DFT results

## CsBi2F7 in Cmmm
HSE06+BSE results
lowest direct exciton binding energy: 1.002 eV
lowest bright exciton energy: 3.899 eV
n_BSE(589 nm): 1.897